Calculated properties

BaSrLa2F10 (I4/mmm) / PBEsol+D3 (remark: doubtful: it includes the strain energy of another functional's geometry) / ΔH_mix relative to BaLaF5 (P4/mmm) and SrLaF5 (P4/mmm): 3.176 meV atom⁻¹